Simulation summary

| compound | case | method | remark | result |
|---|---|---|---|---|
| the aqueous cleavage of the Sb-O bond of Sb(OH)2-OSb(OH)2 (a cluster model of the native oxide of a III-V compound of Sb) by HCl | 3 further explicit waters, etchant at 1 mol/L, its parts already together, associative path | B3LYP-D4/C-PCM | this method missed its lab check | G(top) − G(bottom) at 25 °C for the two points that set the ωB97M-V barrier 27.7 kJ/mol |
| free-standing (001) slab of tetragonal (P42/nmc) ZrO2 with 6 cation layers | indices based on a 3.6 × 3.6 × 5.2 Å unit cell, +3% in-plane biaxial strain, no adsorbates, symmetry imposed | HSE06 on r2SCAN+rVV10 geometries | not checked against measurements; keeps its phase only while its symmetry is held; the k-mesh can miss a band edge | mean electron affinity χ of the two faces, referenced to the bulk conduction band minimum 3.34 eV |